NaAlSTe (I2<sub>1</sub>2<sub>1</sub>2<sub>1</sub>) by PET-OMat-S (machine-learned potential) => bulk modulus 25 GPa
Hf<sub>4</sub>SnS<sub>9</sub>Se (P3m1) by vdW-DF (remark: doubtful: it includes the strain energy of another functional's geometry) => formation energy per atom -1.5 eV atom⁻¹
Al5As2Sb3 (R3m) by GGA-PBEsol => computed electronic band gap 0.4 eV
SrLaRu<sub>2</sub>Si<sub>2</sub> (P4mm) by PET-OMAD-S (machine-learned potential) => formation energy per atom -0.7 eV atom⁻¹